Computed values

DFT-r2SCAN predicts that LiAg3Au3 in Cmmm has a rigidity modulus of 30 GPa and an elastic modulus (E) of 83 GPa.